Calculated properties

Q: What does DFT (r2SCAN) give for In4MgO8Zn [No. 160] (remark: doubtful)?
A: The harmonic average of the effective mass of holes over crystal directions is 1.533 m0.

Q: What does DFT (PBEsol) give for Mg6O7Zn [No. 139]?
A: The harmonic average of the effective mass of holes over crystal directions is 0.825 m0, the Voigt–Reuss–Hill shear modulus is 117.4 GPa, the VRH-averaged elastic modulus E is 284.6 GPa, the single-crystal elastic constant C11 is 332.2 GPa and the single-crystal elastic constant C12 is 59.84 GPa.

Task: estimate the DFT (PBEsol) result for Br6Cs2IrK [No. 225].
Answer: harmonic average of the effective mass of holes over crystal directions 2.484 m0, Voigt–Reuss–Hill shear modulus 7.96 GPa, VRH-averaged elastic modulus E 20.80 GPa, single-crystal elastic constant C11 41.82 GPa, single-crystal elastic constant C12 6.03 GPa and single-crystal elastic constant C44 4.30 GPa

Task: estimate the DFT-LDA result for Li2Sn2BrCl5 [P1] (remark: doubtful).
Answer: harmonic average of the effective mass of holes over crystal directions 1.829 m0

Task: estimate the DFT (PBEsol) result for Ca2O4Pd [No. 65] (remark: doubtful).
Answer: harmonic average of the effective mass of holes over crystal directions 1.582 m0

Task: estimate the MVS result for Al4As4GaN [No. 82].
Answer: harmonic average of the effective mass of holes over crystal directions 0.788 m0

Q: What does DFT (r2SCAN) give for Ti2Ru3Bi2 [R3m]?
A: The harmonic average of the effective mass of holes over crystal directions is 0.487 m0.

Q: What does DFT (r2SCAN) give for Ag2AlBSe3Te [No. 1] (remark: doubtful)?
A: The harmonic average of the effective mass of holes over crystal directions is 0.340 m0.

Task: estimate the HLE17 result for BiK2S3SeY [No. 6] (remark: doubtful).
Answer: harmonic average of the effective mass of holes over crystal directions 0.800 m0

Task: estimate the DFT-LDA result for Rb3SbTe3 [R3m].
Answer: harmonic average of the effective mass of holes over crystal directions 0.801 m0

Task: estimate the DFT (PBEsol) result for H6IrY [No. 166].
Answer: harmonic average of the effective mass of holes over crystal directions 0.268 m0, Voigt–Reuss–Hill shear modulus 51.93 GPa, VRH-averaged elastic modulus E 130.1 GPa, single-crystal elastic constant C11 177.7 GPa and single-crystal elastic constant C12 46.65 GPa

Task: estimate the HSE12 result for Mg4S4SeTeZn2 [No. 8].
Answer: harmonic average of the effective mass of holes over crystal directions 0.680 m0, Voigt–Reuss–Hill shear modulus 22.17 GPa, VRH-averaged elastic modulus E 59.04 GPa, largest normal-mode wavenumber at the simulation cell's Brillouin-zone center 351.7 cm^-1, E_mix (ref. Mg2ZnS2Se and Mg2ZnS2Te, both Cmc21) 4.411 meV per atom and ν (Hill average) 0.331

Task: estimate the DFT (PBEsol) result for RuSeTe [No. 31].
Answer: harmonic average of the effective mass of holes over crystal directions 0.521 m0, Voigt–Reuss–Hill shear modulus 78.25 GPa, VRH-averaged elastic modulus E 196.5 GPa, ν (Hill average) 0.255 and longitudinal sound velocity vl (polycrystalline) 5.318 km/s

Task: estimate the LMBJ result for HgCdZn6Se8 [P-42m].
Answer: harmonic average of the effective mass of holes over crystal directions 0.402 m0

Q: What does r2SCAN+D4 give for CuLiO4Sr2 [No. 123]?
A: The harmonic average of the effective mass of holes over crystal directions is 1.031 m0.

Q: What does DFT (PBEsol) give for BaFeO6SrTa [No. 216] (remark: not the ground state; doubtful: the gap is so narrow that the bands may be inverted)?
A: The harmonic average of the effective mass of holes over crystal directions is 0.690 m0.

Q: What does r2SCAN+rVV10 give for BaCd2F6 [Immm] (remark: doubtful)?
A: The harmonic average of the effective mass of holes over crystal directions is 4.388 m0.

Q: What does DFT (r2SCAN) give for Sn5SiO12 [Cm] (remark: doubtful)?
A: The harmonic average of the effective mass of holes over crystal directions is 4.778 m0.

Task: estimate the PBEsol+D3(BJ) result for MgCdH2O2F2 [Pm] (remark: doubtful).
Answer: harmonic average of the effective mass of holes over crystal directions 1.860 m0

Task: estimate the r2SCAN-L result for N2OScTa [No. 46].
Answer: harmonic average of the effective mass of holes over crystal directions 0.423 m0

Q: What does hybrid DFT (HSE06) give for CdMgSeTe2Zn [No. 5]?
A: The harmonic average of the effective mass of holes over crystal directions is 0.325 m0, the Voigt–Reuss–Hill shear modulus is 17.26 GPa, the VRH-averaged elastic modulus E is 45.82 GPa, the largest normal-mode wavenumber at the simulation cell's Brillouin-zone center is 290.0 cm^-1, the E_mix (ref. MgCdZnSe3 and MgCdZnTe3, both Imm2) is 17.48 meV per atom and the ν (Hill average) is 0.328.

Q: What does DFT (PBEsol) give for CsIrS2 [R3m]?
A: The harmonic average of the effective mass of holes over crystal directions is 0.878 m0, the Voigt–Reuss–Hill shear modulus is 41.83 GPa, the VRH-averaged elastic modulus E is 106.4 GPa, the single-crystal elastic constant C11 is 164.1 GPa and the single-crystal elastic constant C12 is 58.29 GPa.

Task: estimate the r2SCAN+D3(BJ)-ATM+SOC result for Na4AuI2Cl [P2/m].
Answer: harmonic average of the effective mass of holes over crystal directions 0.791 m0

Q: What does DFT (r2SCAN) give for Y2SeS2 [C2/m]?
A: The harmonic average of the effective mass of holes over crystal directions is 0.579 m0, the largest normal-mode wavenumber at the simulation cell's Brillouin-zone center is 298.8 cm^-1 and the E_mix (ref. Y2Se3 and Y2S3, both C2/m) is -2.637 meV per atom.

Q: What does DFT (PBEsol) give for F4Na2OSTe [No. 8]?
A: The harmonic average of the effective mass of holes over crystal directions is 3.002 m0.

Task: estimate the r2SCAN+rVV10 result for O6S2SiSn6 [No. 160].
Answer: harmonic average of the effective mass of holes over crystal directions 1.224 m0 and largest normal-mode wavenumber at the simulation cell's Brillouin-zone center 873.8 cm^-1

Task: estimate the HLE17 result for MgInAlS4 [I-4] (remark: doubtful).
Answer: harmonic average of the effective mass of holes over crystal directions 2.249 m0

Q: What does DFT-LDA give for Cu2GaScTe4 [I-4] (remark: doubtful)?
A: The harmonic average of the effective mass of holes over crystal directions is 1.108 m0.

Task: estimate the r2SCAN+SOC result for KNa2PS4 [No. 121].
Answer: harmonic average of the effective mass of holes over crystal directions 1.532 m0

Task: estimate the DFT (r2SCAN) result for Mg6O3SSe2 [No. 1].
Answer: harmonic average of the effective mass of holes over crystal directions 1.007 m0, largest normal-mode wavenumber at the simulation cell's Brillouin-zone center 550.0 cm^-1 and E_mix (ref. Mg3S2Se and Mg3O2Se, both Cc) 43.23 meV per atom

Task: estimate the mBJ result for Ba2N4SnZr [No. 82].
Answer: harmonic average of the effective mass of holes over crystal directions 1.104 m0

Task: estimate the HISS result for Hg4MgSeTe5Zn [No. 8].
Answer: harmonic average of the effective mass of holes over crystal directions 0.162 m0 and E_mix (ref. Hg4Zn2SeTe5 and Hg4Mg2SeTe5, both Cm) -10.85 meV per atom